Simulation summary

m-HfO2, B in an interstitial position, net magnetization 0 μB (q = -1), 1 μB (q = -2) / r²SCAN (remark: one charge is never the lowest (negative U); from an extrapolated curve; such barriers missed their lab check, and real ones can be far lower) / classical electron capture barrier at charge -1 from the configuration coordinate diagram 0.23 eV / nonradiative electron capture barrier in the Marcus approximation, charge state -1 before capture 0.23 eV